DFT results

Ag2Ti2SiGe in Pmn21, (100) surface, 7.6 Å film / r²SCAN / N(E) within ~0.2 eV of EF: 0.819 states/eV per atom
hcp Rh in #194 / GGA-PBEsol / N(E) within ~0.2 eV of EF: 1.718 states/eV per atom / mean Fermi velocity ⟨vF⟩: 3.928 10⁵ m/s
Hf2S in #194 / GGA-PBE / N(E) within ~0.2 eV of EF: 0.415 states/eV per atom
rhombohedral Sb in #166 / r²SCAN+D3(BJ) / N(E) within ~0.2 eV of EF: 0.055 states/eV per atom
blue gold (In2Au), (110) slab, 9.2 Å thick film / GGA-PBE (remark: doubtful) / N(E) within ~0.2 eV of EF: 0.389 states/eV per atom
rock-salt InN in Fm-3m, (001) surface, 7.0 Å film / GGA-PBE / N(E) within ~0.2 eV of EF: 0.116 states/eV per atom
NiAs-type CuSn (10-10), 3.5 Å thick film / GGA-PBE / N(E) within ~0.2 eV of EF: 0.476 states/eV per atom
Ni3Pd2 (001) in #71, 6.6 Å thick film / GGA-PBEsol / N(E) within ~0.2 eV of EF: 1.706 states/eV per atom / spin polarisation in the vicinity of the Fermi level: -75.08 % / maximum site-projected spin moment: 0.853 μ_B